DFT results

According to HSE06, TiNbAl (P63/mmc) has a volume per atom of 16.5 Å3/atom.